DFT results

Cs4KH5 (R-3m) was studied in r²SCAN+SOC, where its computed bandgap energy equals 2.74 eV.

YBiOS2 (Ima2) was studied in r²SCAN0, where its computed bandgap energy equals 3.26 eV.

Within HSE06 hybrid DFT, Nb2W2TiC5 (P3m1) is found to have a computed bandgap energy of 0.00 eV.

Ni5Sb (Cmmm) was studied in HISS, where its computed bandgap energy equals 0.00 eV.

ScBiO3 (Cc) (+3% biaxial strain in (001), no Poisson relaxation) was studied in r2SCAN meta-GGA, where its computed bandgap energy equals 3.38 eV.

Ni5AuAg2 (Fmm2) was studied in r2SCAN meta-GGA, where its computed bandgap energy equals 0.00 eV.

Within r²SCANh, NaSrAs (F-43m) is found to have a computed bandgap energy of 2.23 eV.

Within HSE06 hybrid DFT, Zn3CdIn2P2N8 (P1) is found to have a computed bandgap energy of 2.39 eV.

Within PBEsol+SOC, CeZrPd2Sb2 (C2/m) is found to have a computed bandgap energy of 0.00 eV.

Within r²SCAN+SOC, Li7Sb (P-6m2) (in the Mg7Sb lattice) is found to have a computed bandgap energy of 0.00 eV.

Within DFT (PBEsol), NiAgCu3 (R3m) is found to have a computed bandgap energy of 0.00 eV.

Rb2AuCuSe2 (C2/m) ([100] axis strained uniaxially by -1%) was studied in DFT (PBEsol), where its computed bandgap energy equals 1.30 eV.

NaLaSeS (C2/m) was studied in PBEsol+D3(BJ), where its computed bandgap energy equals 1.86 eV.

HfZrTiTe6 (P3m1) was studied in HSE12s+SOC, where its computed bandgap energy equals 0.00 eV.

Within M08-SO, YCsO2 (P63/mmc) is found to have a computed bandgap energy of 4.90 eV.

GaSnSb (P-3m1) was studied in DFT (PBEsol), where its computed bandgap energy equals 0.00 eV.